Computed values

* Bi3SbSe6 (space group P21/m): r2SCAN+rVV10 ionisation energy of a hydrogen-like donor 1.7 meV, hydrogenic donor radius 82.9 Å, ε_static (point-charge screening) 51.1
* Mg2CdTe3 (space group Cc): r2SCAN+rVV10 ionisation energy of a hydrogen-like donor 39.2 meV, hydrogenic donor radius 22.6 Å, ε_static (point-charge screening) 8.1
* Ca3GeSe3S (space group Pmn21): r2SCAN+rVV10 ionisation energy of a hydrogen-like donor 13.5 meV, hydrogenic donor radius 18.4 Å, ε_static (point-charge screening) 27.3
* β-NaFeO2-type lithium selenoindate: r2SCAN+rVV10 ionisation energy of a hydrogen-like donor 58.44 meV, hydrogenic donor radius 15.3 Å, ε_static (point-charge screening) 8.1
* In10 Mg1 S6 Se10 (space group R3m): r2SCAN ionisation energy of a hydrogen-like donor 6.9 meV, hydrogenic donor radius 73.3 Å, ε_static (point-charge screening) 14.3
* Be3 Cd1 Hg1 Se5 (space group Cc): r2SCAN+rVV10 ionisation energy of a hydrogen-like donor 28.0 meV, hydrogenic donor radius 24.2 Å, ε_static (point-charge screening) 10.6
* CdIn2SnP4 (space group I-4): r2SCAN+rVV10 ionisation energy of a hydrogen-like donor 5.9 meV, hydrogenic donor radius 93.7 Å, ε_static (point-charge screening) 13.0
* CaAl2As2 (space group P63/mmc): r2SCAN ionisation energy of a hydrogen-like donor 44.6 meV, hydrogenic donor radius 10.3 Å, ε_static (point-charge screening) 14.4
* NaSbSe2 (space group R-3m): r2SCAN+rVV10 ionisation energy of a hydrogen-like donor 1.1 meV, hydrogenic donor radius 112.8 Å, ε_static (point-charge screening) 69.3
* Al1 Cu1 Se4 Zn2 (space group I4̄2m): r2SCAN+rVV10 ionisation energy of a hydrogen-like donor 23.3 meV, hydrogenic donor radius 33.6 Å, ε_static (point-charge screening) 9.2
* MgHgSn2P4 (space group I-4): r2SCAN+rVV10 ionisation energy of a hydrogen-like donor 6.8 meV, hydrogenic donor radius 77.1 Å, ε_static (point-charge screening) 13.8
* KLaHf2S6 (space group Pmc21): r2SCAN+rVV10 ionisation energy of a hydrogen-like donor 14.6 meV, hydrogenic donor radius 15.1 Å, ε_static (point-charge screening) 31.8
* Ga3 In8 N11 (space group P2₁): r2SCAN ionisation energy of a hydrogen-like donor 5.5 meV, hydrogenic donor radius 102.0 Å, ε_static (point-charge screening) 12.9
* InGa3Ge2S2 (space group Pc): r2SCAN ionisation energy of a hydrogen-like donor 4.6 meV, hydrogenic donor radius 101.2 Å, ε_static (point-charge screening) 15.3
* chalcopyrite lithium gallium ditelluride (space group I4̄2d): r2SCAN+rVV10 ionisation energy of a hydrogen-like donor 118.5 meV, hydrogenic donor radius 6.7 Å, ε_static (point-charge screening) 9.0
* cadmium(II) telluride (space group Pbca): r2SCAN+rVV10 ionisation energy of a hydrogen-like donor 15.1 meV, hydrogenic donor radius 44.6 Å, ε_static (point-charge screening) 10.7